Calculated properties

amorphous indium gallium oxide with an atomic In:Ga ratio of 2:1, In atom (bonded to 6 O; 3.34 Å from the defect) at interstitial H (charge -1; as H on metal; nearest metals In at 1.8 Å, In at 1.8 Å, Ga at 3.0 Å, Ga at 3.1 Å and In at 3.3 Å) | r²SCAN (remark: such values missed their lab check, which had only other elements; a learned potential made the glass; usually not the lowest form at this charge) | ¹¹⁵In C_Q -127 MHz | asymmetry ηQ of the quadrupole coupling tensor 0.87
amorphous In-Zn oxide (In:Zn = 2:1), In atom (neighbours O at 2.12, 2.13, 2.14 and 2.14 Å; H at 1.87 Å; nearest metal In at 3.13 Å; 1.87 Å from the defect) at interstitial H (charge -1; as H on metal; nearest metals In at 1.9 Å, In at 2.0 Å, Zn at 2.5 Å, Zn at 2.8 Å and In at 3.0 Å) | r²SCAN (remark: such values missed their lab check, which had only other elements; a learned potential made the glass; usually not the lowest form at this charge) | ¹¹⁵In C_Q 165 MHz | asymmetry ηQ of the quadrupole coupling tensor 0.83